DFT results

- Ba3W2O9 (barium tungsten oxide) in R-3c: r2SCAN rms displacement at 298 K (Ba, c) 0.127 Å, rms displacement at 298 K (Ba, perpendicular to c) 0.093 Å, rms displacement at 298 K (W, c) 0.102 Å, rms displacement at 298 K (W, perpendicular to c) 0.080 Å, rms displacement at 298 K (O, c) 0.123 Å, rms displacement at 298 K (O, perpendicular to c) 0.102 Å
- Sr3WO6 (strontium tungsten oxide) in R-3: r2SCAN rms displacement at 298 K (Sr, c) 0.088 Å, rms displacement at 298 K (Sr, perpendicular to c) 0.081 Å, rms displacement at 298 K (W, c) 0.069 Å, rms displacement at 298 K (W, perpendicular to c) 0.067 Å, rms displacement at 298 K (O, c) 0.094 Å, rms displacement at 298 K (O, perpendicular to c) 0.089 Å
- NiAs-type NiBi in P63/mmc: r2SCAN rms displacement at 298 K (Ni, c) 0.090 Å, rms displacement at 298 K (Ni, perpendicular to c) 0.099 Å, rms displacement at 298 K (Bi, c) 0.087 Å, rms displacement at 298 K (Bi, perpendicular to c) 0.084 Å
- Li2EuGeS4 in I-42m: r2SCAN rms displacement at 298 K (S, c) 0.109 Å, rms displacement at 298 K (S, perpendicular to c) 0.098 Å